When MgCu2SiTe3S in Pc is calculated with r2SCAN, the onset of strong absorption (10 per μm) is 2.220 eV, the reflectance at 589 nm is 30.71 %, the refractive index at 589 nm is 3.448, the extinction coefficient at 589 nm is 0.346, the refractive index at 193 nm is 1.920 and the extinction coefficient at 193 nm is 2.044.
When KAs4N3O6 in P6/mmm is calculated with SOGGA, the onset of strong absorption (10 per μm) is 3.849 eV, the reflectance at 589 nm is 13.14 %, the refractive index at 589 nm is 2.137, the extinction coefficient at 589 nm is 0.000, the refractive index at 193 nm is 2.066 and the extinction coefficient at 193 nm is 1.382.
When Pb5ZnS3Te3 in P3m1 (lattice fixed to that of Pb5CdS3Te3) is calculated with r2SCAN, the onset of strong absorption (10 per μm) is 1.638 eV, the reflectance at 589 nm is 50.43 %, the refractive index at 589 nm is 5.439, the extinction coefficient at 589 nm is 1.557, the refractive index at 193 nm is 1.178 and the extinction coefficient at 193 nm is 1.766.
We ran LDA on PbGe2Br6 in C2/m and found that its onset of strong absorption (10 per μm) is 3.081 eV, its reflectance at 589 nm is 23.66 %, its refractive index at 589 nm is 2.894, its extinction coefficient at 589 nm is 0.007, its refractive index at 193 nm is 0.656 and its extinction coefficient at 193 nm is 1.911.
We ran DD-RSH-CAM+SOC on CH6N3O4Re in P-1 (under an applied pressure of 4 GPa) and found that its onset of strong absorption (10 per μm) is 6.658 eV, its reflectance at 589 nm is 8.227 %, its refractive index at 589 nm is 1.804, its extinction coefficient at 589 nm is 0.000, its refractive index at 193 nm is 2.266 and its extinction coefficient at 193 nm is 0.099.
We ran mBEEF on B1 MgTe (+1% strain along [001], no Poisson relaxation) and found that its onset of strong absorption (10 per μm) is 2.946 eV, its reflectance at 589 nm is 26.02 %, its refractive index at 589 nm is 3.083, its extinction coefficient at 589 nm is 0.000, its refractive index at 193 nm is 1.711 and its extinction coefficient at 193 nm is 2.760.
When tetragonal InTe in I4/mcm (+2.4% uniaxial strain along [001], other dimensions held) is calculated with HSE06, the onset of strong absorption (10 per μm) is 1.946 eV, the reflectance at 589 nm is 39.08 %, the refractive index at 589 nm is 4.255, the extinction coefficient at 589 nm is 0.568, the refractive index at 193 nm is 1.116 and the extinction coefficient at 193 nm is 2.196.
When K2NiF4-type Ba2ZrO4 is calculated with HSE06, the onset of strong absorption (10 per μm) is 5.722 eV, the reflectance at 589 nm is 10.69 %, the refractive index at 589 nm is 1.971, the extinction coefficient at 589 nm is 0.000, the refractive index at 193 nm is 2.715 and the extinction coefficient at 193 nm is 0.506.
When ScAl6GaN8 in P3m1 is calculated with HSE06, the onset of strong absorption (10 per μm) is 5.043 eV, the reflectance at 589 nm is 12.89 %, the refractive index at 589 nm is 2.120, the extinction coefficient at 589 nm is 0.000, the refractive index at 193 nm is 2.643 and the extinction coefficient at 193 nm is 0.482.
When Au4TeSeS6 in P1 (lattice fixed to that of Ag4TeSeS6) is calculated with HSE06, the onset of strong absorption (10 per μm) is 2.139 eV, the reflectance at 589 nm is 34.42 %, the refractive index at 589 nm is 3.791, the extinction coefficient at 589 nm is 0.410, the refractive index at 193 nm is 2.110 and the extinction coefficient at 193 nm is 1.923.
We ran PBE0 on TiZr2S5Se in Cm (-2.25% biaxial strain in the (001) plane, other dimensions held) and found that its onset of strong absorption (10 per μm) is 2.490 eV, its reflectance at 589 nm is 32.37 %, its refractive index at 589 nm is 3.638, its extinction coefficient at 589 nm is 0.081, its refractive index at 193 nm is 2.411 and its extinction coefficient at 193 nm is 1.550.
When unstrained CdTe (F-43m) is measured, the refractive index is 2.6 (approximate). When cinnabar CdTe in P3121 (+3.6% shear strain between [11-20] and [0001]) is calculated with PBEsol, the onset of strong absorption (10 per μm) is 2.065 eV, the reflectance at 589 nm is 43.53 %, the refractive index at 589 nm is 4.808, the refractive index at 193 nm is 1.082 and the extinction coefficient at 193 nm is 1.964.
When In2CaF4 in I4/mmm is calculated with evGW0@r2SCAN, the onset of strong absorption (10 per μm) is 3.566 eV, the reflectance at 589 nm is 16.24 %, the refractive index at 589 nm is 2.350, the extinction coefficient at 589 nm is 0.000, the refractive index at 193 nm is 0.784 and the extinction coefficient at 193 nm is 1.199.
We ran PBEsol on CsNaO8BrCl in R3m and found that its onset of strong absorption (10 per μm) is 4.695 eV, its reflectance at 589 nm is 7.781 %, its refractive index at 589 nm is 1.774, its extinction coefficient at 589 nm is 0.000, its refractive index at 193 nm is 2.216 and its extinction coefficient at 193 nm is 0.174.
When Mg4SSe2Te in Aem2 is calculated with evGW@r2SCAN, the onset of strong absorption (10 per μm) is 5.400 eV, the reflectance at 589 nm is 12.31 %, the refractive index at 589 nm is 2.081, the extinction coefficient at 589 nm is 0.000, the refractive index at 193 nm is 3.127 and the extinction coefficient at 193 nm is 1.120.
We ran r2SCAN+rVV10 on PbSnO2 in Pmmn (on the lattice of BaSnO2) and found that its onset of strong absorption (10 per μm) is 1.755 eV, its reflectance at 589 nm is 17.18 %, its refractive index at 589 nm is 2.292, its extinction coefficient at 589 nm is 0.482, its refractive index at 193 nm is 1.800 and its extinction coefficient at 193 nm is 1.244.
We ran HSE06 on β-CuCNS in P63mc and found that its onset of strong absorption (10 per μm) is 4.195 eV, its reflectance at 589 nm is 14.30 %, its refractive index at 589 nm is 2.216, its extinction coefficient at 589 nm is 0.000, its refractive index at 193 nm is 1.606 and its extinction coefficient at 193 nm is 1.209.
We ran r2SCAN on ZnAl2S2TeSe in P1 and found that its onset of strong absorption (10 per μm) is 3.551 eV, its reflectance at 589 nm is 19.75 %, its refractive index at 589 nm is 2.600, its extinction coefficient at 589 nm is 0.000, its refractive index at 193 nm is 2.360 and its extinction coefficient at 193 nm is 2.055.
We ran r2SCAN on Bi2S3 in P-421c and found that its onset of strong absorption (10 per μm) is 2.203 eV, its reflectance at 589 nm is 37.20 %, its refractive index at 589 nm is 4.111, its extinction coefficient at 589 nm is 0.251, its refractive index at 193 nm is 1.078 and its extinction coefficient at 193 nm is 1.903.
When Pb3MoO6 in C2/m (-3% biaxial strain in the (001) plane) is calculated with EV93, the onset of strong absorption (10 per μm) is 2.330 eV, the reflectance at 589 nm is 30.18 %, the refractive index at 589 nm is 3.433, the extinction coefficient at 589 nm is 0.131, the refractive index at 193 nm is 1.913 and the extinction coefficient at 193 nm is 1.209.
When Mg4ZnCdSe6 in C2 is calculated with r2SCAN, the onset of strong absorption (10 per μm) is 3.187 eV, the reflectance at 589 nm is 24.30 %, the refractive index at 589 nm is 2.944, the extinction coefficient at 589 nm is 0.028, the refractive index at 193 nm is 1.933 and the extinction coefficient at 193 nm is 1.910.
When high-pressure clinoenstatite (MgSiO3) in C2/c (+2% biaxial strain in the (100) plane) is calculated with mBEEF (remark: doubtful), the onset of strong absorption (10 per μm) is 7.452 eV.
We ran SG4 on Bi2TeO6 in Cmce (under an applied pressure of 9 GPa) and found that its onset of strong absorption (10 per μm) is 2.793 eV, its reflectance at 589 nm is 21.39 %, its refractive index at 589 nm is 2.720, its extinction coefficient at 589 nm is 0.045, its refractive index at 193 nm is 2.582 and its extinction coefficient at 193 nm is 1.499.
Measurements on unstrained SiC (6H, P63mc) find a refractive index of 2.72. When moissanite-6H (SiC) (shear strain of +0.75% between the [1-100] and [11-20] directions) is calculated with PBEsol, the onset of strong absorption (10 per μm) is 4.457 eV, the reflectance at 589 nm is 22.95 %, the refractive index at 589 nm is 2.840, the extinction coefficient at 589 nm is 0.000, the refractive index at 193 nm is 3.848 and the extinction coefficient at 193 nm is 1.972.